DD-PBE0 on r2SCAN geometries gives a single Ag impurity in carbon-doped silicon oxide (SiCOH) with 25% CH2 bridging (ensemble mean over amorphous models, lowest-energy site in each) (remark: not checked against measurements; the glass is a bond-switching model) a transition level above valence band (+1/0) of 5.15 eV and a transition level above valence band (0/-1) of 5.67 eV.
r²SCAN gives an added Ni atom in a-GeO2 (ensemble mean over amorphous models, lowest-energy site in each) (remark: not checked against measurements; a learned potential made the glass; charge or spin leaves the guest in some cells; an electronic state is unsure; inside a band) a transition level above valence band (+3/+2) of -0.77 eV.